Calculated properties

At the DFT (PBE) level, GeSiC2 [P-4m2] (-2% biaxial strain in the (100) plane) shows a strain energy of 14.40 meV atom⁻¹ and an avg. in-plane stress (+ = tension) of -10.30 GPa.

According to PET-OMat-S+D3(BJ) (machine-learned potential), half-Heusler ScNiSb [F-43m] (-1.2% uniaxial strain along [001]) has a strain energy of 1.596 meV atom⁻¹ and a longitudinal stress in uniaxial tension (+) or compression (−) of -2.365 GPa.

At the SevenNet-0 (machine-learned potential) level, antifluorite Li2S [Fm-3m] (+1.2% biaxial strain in the (111) plane) shows a strain energy of 1.103 meV atom⁻¹ and an avg. in-plane stress (+ = tension) of 0.928 GPa.

At the DFT (PBE) level, SiGe [Pmma] (-1.5% biaxial strain parallel to (001), zero out-of-plane strain) shows a strain energy of 5.788 meV atom⁻¹ and an avg. in-plane stress (+ = tension) of -2.851 GPa.

According to Stillinger-Weber (force field), wurtzite ZnS [P6_3mc] (under uniaxial strain of +1.6% in the [0001] direction) has a strain energy of 0.954 meV atom⁻¹ and a longitudinal stress in uniaxial tension (+) or compression (−) of 0.979 GPa.

According to MACE-MPA-0 (machine-learned potential), diamond-cubic Ge [Fd-3m] (-1.5% biaxial strain in the (001) plane) has a strain energy of 3.904 meV atom⁻¹ and an avg. in-plane stress (+ = tension) of -1.794 GPa.

According to PET-OMat-S+D3(BJ) (machine-learned potential), InP (indium phosphide) (under uniaxial strain of -1% in the [111] direction) has a strain energy of 0.868 meV atom⁻¹ and a longitudinal stress in uniaxial tension (+) or compression (−) of -1.046 GPa.

At the GFN1-xTB (tight binding) level, rock-salt TiC [Fm-3m] (under uniaxial strain of -1.5% in the [111] direction) shows a strain energy of 2.443 meV atom⁻¹ and a longitudinal stress in uniaxial tension (+) or compression (−) of -5.358 GPa.

According to DFT (PBE), AlBN2 [R3m] ((11-20) plane strained biaxially by -2%) has a strain energy of 12.39 meV atom⁻¹ and an avg. in-plane stress (+ = tension) of -11.59 GPa.

At the PET-OMAD-S (machine-learned potential) level, SrMg2N2 (strontium magnesium nitride) [P-3m1] ((0001) plane strained biaxially by +0.8%) shows a strain energy of 1.219 meV atom⁻¹ and an avg. in-plane stress (+ = tension) of 1.699 GPa.

According to DFT (PBEsol), B3N2P [I-4m2] (+2% biaxial strain parallel to (100), zero out-of-plane strain) has a strain energy of 13.21 meV atom⁻¹ and an avg. in-plane stress (+ = tension) of 13.43 GPa.

At the PET-MAD-S 1.6 (machine-learned potential) level, GaSb (gallium antimonide) (-3.6% biaxial strain parallel to (001), zero out-of-plane strain) shows a strain energy of 28.18 meV atom⁻¹ and an avg. in-plane stress (+ = tension) of -4.748 GPa.

According to DFT (PBEsol), 2H-SiC [P63mc] (-2.25% biaxial strain in the (10-10) plane) has a strain energy of 18.89 meV atom⁻¹ and an avg. in-plane stress (+ = tension) of -13.34 GPa.

According to MACE-MPA-0 (machine-learned potential), AlBPSb [P3m1] (under uniaxial strain of +0.8% in the [0001] direction) has a strain energy of 0.591 meV atom⁻¹ and a longitudinal stress in uniaxial tension (+) or compression (−) of 1.185 GPa.

According to PET-OMAD-S (machine-learned potential), MgO (magnesium oxide) (under uniaxial strain of +1.6% in the [001] direction) has a strain energy of 1.738 meV atom⁻¹ and a longitudinal stress in uniaxial tension (+) or compression (−) of 3.608 GPa.

At the PBE+D3(BJ) level, Janus SnSSe [P3m1] (+3% biaxial strain in the (0001) plane, other dimensions held) shows a strain energy of 17.34 meV atom⁻¹ and an avg. in-plane stress (+ = tension) of 3.741 GPa.